| Formula | Symmetry | Case | Functional | Average volume per atom [A^3/atom] |
|---|---|---|---|---|
| PbMg4SeTe4 | I4/mmm | at p = 2 GPa | SCAN+rVV10 | 25.6 |
| Mg3Hf3Ir3In2Ga | Imm2 | - | DFT-HSE06 | 17.2 |